Calculated properties

WC predicts that SiGe2S6 [C2] (remark: doubtful: it includes the strain energy of another functional's geometry) has a formation energy of -0.35 eV per atom.

r2SCAN+D3(BJ)-ATM predicts that ordered SrZr0.5Ti0.5O3(1 0 0) [I4/m] (11.1 Å film) has an electron affinity of 2.94 eV.

r²SCAN gives Ag6ScZr [P-6m2] a density of states within about 0.4 eV of the Fermi level of 0.706 states/eV per atom.

rev-vdW-DF2 gives a sheet of WMoO6 [Pm] (2 layers) (remark: doubtful) an ionization potential of 7.87 eV.

LDA (VWN) predicts that the neutral Ge self-interstitial in hexagonal Ge2Sb2Te5 [P-3m1] (36-atom cell) has a calculated widest gap near the Fermi level of 0.334 eV and a calculated gap between filled and empty levels of 0.000 eV. When undoped Ge2Sb2Te5 (hexagonal, P-3m1) is measured, the optical gap is 0.5 eV.

PET-MAD-S 1.6 (machine-learned potential) predicts that CuIrGe2(0 1 0) [Pnnm] (9.8 Å film) has a surface energy of 1.26 J/m².

PW91+U predicts that the neutral O self-interstitial in SnTiPb2O6 [I4mm] (30-atom cell) has a net spin moment of the cell of 1.987 μB and a largest spin moment on one atom of 0.996 μB.

GGA-PBE predicts that zinc-blende AlP [F-43m] has a calculated widest gap near the Fermi level of 1.597 eV and a calculated gap between filled and empty levels of 1.597 eV. Experiment gives AlP (F-43m) a band gap of 2.45 eV (zincblende, 298 K, indirect).

r²SCAN predicts that a Cl dopant on a S site (next to 3 Zr) in VZrS4 [P-6m2] (under +1% of biaxial strain in the (0001) plane, 1 in 16) has a density of states within about 0.4 eV of the Fermi level of 0.310 states/eV per atom, a spin polarisation near the Fermi level of 3.57 %, a net spin moment of the cell of 3.35 μB and a largest spin moment on one atom of 1.084 μB.

PBE+D3 gives fcc Au(0 0 1) (4.1 Å film) (remark: doubtful: it includes the strain energy of another functional's geometry) a surface energy of 2.02 J/m². Measurements on Au (fcc, Fm-3m) find a mean surface energy of 1.4 J/m².

GGA-PBE predicts that GaBP2(11-20) [R3m] (7.0 Å film) has an electron affinity of 4.60 eV.

WC gives TiSnBa2O6 [Fm-3m] a mean electron effective mass of 0.45 electron masses.

GGA-PBEsol gives OsSb2(1 0 0) [Pnnm] (6.0 Å film) a surface energy of 2.06 J/m².

WC gives In2NP [P3m1] a volume of 20.6 Å³ per atom.

rev-vdW-DF2 predicts that a 2D sheet of Ga2Se2Te [R-3m] (1 layer) has a formation energy of -0.29 eV per atom.

r²SCAN gives a film, in (110) orientation, of Nb (about 12 Å thick, with Ni for the outermost Nb) a work function of 4.07 eV.

GGA-PBE gives Al5Cu3 [Pmm2] a density of states within about 0.4 eV of the Fermi level of 0.332 states/eV per atom.

GGA-PBEsol predicts that Ag3Cu5O4 [Cm] has a lattice constant a of 6.282 Å, a lattice constant b of 5.975 Å and a lattice constant c of 9.172 Å.

SCAN predicts that ordered Sn0.25Si0.25Ge0.5(1 0 0) [C2/m] (20.5 Å film, hydrogen-capped) (remark: doubtful: it includes the strain energy of another functional's geometry) has a surface energy relative to the bulk and H2 molecules of 0.293 J/m².

GGA-PBEsol predicts that RuSrO3 [Cmcm] has a density of states within about 0.4 eV of the Fermi level of 0.615 states/eV per atom.

GGA-PBE predicts that a neutral vacant As site (next to 1 B) in AlBAs2 [R3m] (28-atom cell) has a net spin moment of the cell of 0.998 μB and a largest spin moment on one atom of 0.249 μB.

PBE+D3(BJ) predicts that a Br dopant on a S site in MoTiS2Se2 [P-6m2] (1 in 8) has a density of states within about 0.4 eV of the Fermi level of 0.419 states/eV per atom.

GGA-PBEsol predicts that GaInO3(0001) [R-3] (18.8 Å film) has an electron affinity of 4.51 eV.

GGA-PBE gives zinc-blende BiIn(1 1 0) (9.7 Å film) a mean distance to the nearest neighbour of 2.949 Å, a distance between the film's outermost nuclei of 7.936 Å and a shortest distance between two atoms of 2.940 Å.